Simulation summary

V2Co3Pt (space group C2) by PET-OMat-S (machine-learned potential) => heat of formation -0.19 eV per atom
Ge2Sn2S3Se (space group R-3m) by PBEsol => calculated E_g 0.00 eV
C8H5ClN4 (space group P-1), at 1.5 GPa by HISS => calculated E_g^dir 3.999 eV, hole eff. mass (directional harmonic avg.) 1.310 m0
W2TiSe6 (space group P-6m2) by LDA (remark: doubtful: it includes the strain energy of another functional's geometry) => heat of formation -0.71 eV per atom
In2GaSbN4 (space group Amm2), same cell size and shape as In2GaAlN4 by HSE06 => calculated E_g 0.00 eV
YNi2Sb (space group P63/mmc) by PET-OMat-S (machine-learned potential) (remark: without LO-TO splitting) => ω_max(Γ) 204 cm-1
CBrN (space group P4/nmm), at p = 1.5 GPa by vdW-DF3-opt1 => min. optical phonon freq. at Γ (imag. as negative) 84.00 cm-1
Zr5S6Te4 (space group P3m1) by r2SCAN+D3(BJ) => electronic DOS in a window of about ±0.4 eV centered on the Fermi energy 0.256 states/eV per atom
LaNiO2 (space group P4/mmm), at p = 10 GPa by HSEsol => total magnetic moment per atom 0.24 μB per atom
WMoIr2Co4 (space group Amm2), biaxially strained by +0.5% in the (001) plane by PBEsol => volume per atom 12.4 Å3/atom
Ta7CrAu4 (space group I4mm) by HSE06 => calculated E_g 0.00 eV
Li2SiSeO6 (space group R3) by PBEsol (remark: without LO-TO splitting) => ω_max(Γ) 749 cm-1
MgSc2Fe (space group P4/mmm) by TM => volume per atom 18.9 Å3/atom
Y6WO12 (space group R-3), -1% uniaxial strain along [0001] by HSE06 => calculated E_g 4.63 eV
CsEuTe2 (space group P63/mmc), [0001] axis strained uniaxially by +2.4% by v2-sregTM => electronic DOS in a window of about ±0.2 eV centered on the Fermi energy 1.133 states/eV per atom, spin polarization near the Fermi level 80.52 %, highest spin moment of any atom 6.284 Bohr magnetons
Ru3NiAl4 (space group Cmmm) by r2SCAN => density 7.539 g/cm3, average nearest-neighbor distance 2.539 Å, cell length a 5.873 Å, b-axis lattice constant 11.74 Å, lattice parameter c 3.001 Å, average of the 8 shortest interatomic distances from the Ni site 2.574 Å